{"formula": "La4 S22 Y11", "sg": "C2/m, No. 12", "xc": "a learned potential, on slabs that it relaxed and DFT didn't", "average surface energy of the equilibrium crystal shape from slabs relaxed with a machine-learned potential rather than DFT [J/m^2]": 0.93, "relative area of the predominant {hkl} family on the equilibrium crystal shape (ECS), from MLIP-optimized slabs without DFT reoptimization [%]": 17, "Wulff shape flatness (MLIP-relaxed slabs, no DFT relaxation)": 1, "equilibrium crystal shape (ECS) elongation from MLFF-relaxed slabs without DFT relaxation": 1.03, "Wulff shape sphericity (MLIP-relaxed slabs, no DFT relaxation)": 0.93}
{"formula": "ordered ZnSn0.5Si0.5P2", "sg": "I-4, No. 82", "xc": "a learned potential, on slabs that it relaxed and DFT didn't", "average surface energy of the equilibrium crystal shape from slabs relaxed with a machine-learned potential rather than DFT [J/m^2]": 1.09, "relative area of the predominant {hkl} family on the equilibrium crystal shape (ECS), from MLIP-optimized slabs without DFT reoptimization [%]": 33, "Wulff shape flatness (MLIP-relaxed slabs, no DFT relaxation)": 1, "equilibrium crystal shape (ECS) elongation from MLFF-relaxed slabs without DFT relaxation": 1.05, "Wulff shape sphericity (MLIP-relaxed slabs, no DFT relaxation)": 0.96}
{"formula": "Ba2CuO4", "sg": "I4/mmm", "xc": "a learned potential, on slabs that it relaxed and DFT didn't", "average surface energy of the equilibrium crystal shape from slabs relaxed with a machine-learned potential rather than DFT [J/m^2]": 0.708, "relative area of the predominant {hkl} family on the equilibrium crystal shape (ECS), from MLIP-optimized slabs without DFT reoptimization [%]": 36, "Wulff shape flatness (MLIP-relaxed slabs, no DFT relaxation)": 1.47, "equilibrium crystal shape (ECS) elongation from MLFF-relaxed slabs without DFT relaxation": 1, "Wulff shape sphericity (MLIP-relaxed slabs, no DFT relaxation)": 0.90}
{"formula": "SrMg(CO3)2", "sg": "R-3", "xc": "a learned potential, on slabs that it relaxed and DFT didn't", "average surface energy of the equilibrium crystal shape from slabs relaxed with a machine-learned potential rather than DFT [J/m^2]": 0.61, "relative area of the predominant {hkl} family on the equilibrium crystal shape (ECS), from MLIP-optimized slabs without DFT reoptimization [%]": 81, "Wulff shape flatness (MLIP-relaxed slabs, no DFT relaxation)": 1.337, "equilibrium crystal shape (ECS) elongation from MLFF-relaxed slabs without DFT relaxation": 1, "Wulff shape sphericity (MLIP-relaxed slabs, no DFT relaxation)": 0.86}
{"formula": "Bi1 Zr1", "sg": "Cmcm, No. 63", "xc": "a learned potential, on slabs that it relaxed and DFT didn't", "average surface energy of the equilibrium crystal shape from slabs relaxed with a machine-learned potential rather than DFT [J/m^2]": 1.15, "relative area of the predominant {hkl} family on the equilibrium crystal shape (ECS), from MLIP-optimized slabs without DFT reoptimization [%]": 26, "Wulff shape flatness (MLIP-relaxed slabs, no DFT relaxation)": 1.196, "equilibrium crystal shape (ECS) elongation from MLFF-relaxed slabs without DFT relaxation": 1.06, "Wulff shape sphericity (MLIP-relaxed slabs, no DFT relaxation)": 0.93}
{"formula": "In4 K1", "sg": "I4/mmm, No. 139", "case": "face: (0 0 1)", "xc": "a learned potential, on slabs that it relaxed and DFT didn't", "average surface energy of the equilibrium crystal shape from slabs relaxed with a machine-learned potential rather than DFT [J/m^2]": 0.60, "relative area of the predominant {hkl} family on the equilibrium crystal shape (ECS), from MLIP-optimized slabs without DFT reoptimization [%]": 45, "Wulff shape flatness (MLIP-relaxed slabs, no DFT relaxation)": 1, "equilibrium crystal shape (ECS) elongation from MLFF-relaxed slabs without DFT relaxation": 1.17, "Wulff shape sphericity (MLIP-relaxed slabs, no DFT relaxation)": 0.96, "Wulff area fraction of {001} from slabs relaxed with a machine-learned potential and not with DFT [%]": 4}
{"formula": "Mn1 Sb2 Zr5", "sg": "I4/mcm, No. 140", "xc": "a learned potential, on slabs that it relaxed and DFT didn't", "average surface energy of the equilibrium crystal shape from slabs relaxed with a machine-learned potential rather than DFT [J/m^2]": 1.698, "relative area of the predominant {hkl} family on the equilibrium crystal shape (ECS), from MLIP-optimized slabs without DFT reoptimization [%]": 27, "Wulff shape flatness (MLIP-relaxed slabs, no DFT relaxation)": 1, "equilibrium crystal shape (ECS) elongation from MLFF-relaxed slabs without DFT relaxation": 1.12, "Wulff shape sphericity (MLIP-relaxed slabs, no DFT relaxation)": 0.97}
{"formula": "Cd1 In4 S1 Sb4", "sg": "R3m, No. 160", "xc": "a learned potential, on slabs that it relaxed and DFT didn't", "average surface energy of the equilibrium crystal shape from slabs relaxed with a machine-learned potential rather than DFT [J/m^2]": 0.56, "relative area of the predominant {hkl} family on the equilibrium crystal shape (ECS), from MLIP-optimized slabs without DFT reoptimization [%]": 51, "Wulff shape flatness (MLIP-relaxed slabs, no DFT relaxation)": 1, "equilibrium crystal shape (ECS) elongation from MLFF-relaxed slabs without DFT relaxation": 1.06, "Wulff shape sphericity (MLIP-relaxed slabs, no DFT relaxation)": 0.912}